Computed values

When cubic GaPtLi2 in F-43m is calculated with r²SCAN, the electrical resistivity of a square nanowire 8 nm wide at room temperature (r2SCAN) is 21.7 micro-ohm cm.